Simulation summary

| crystal | symmetry | method | average volume per atom [A^3/atom] |
|---|---|---|---|
| ordered Si$_{0.5}$Sn$_{0.125}$Ge$_{0.375}$ | P-43m | DFT-r2SCAN | 22.7 |
| ordered ZnSe$_{0.5}$S$_{0.5}$ | Pmn2$_1$ | Stillinger-Weber (force field) | 21.4 |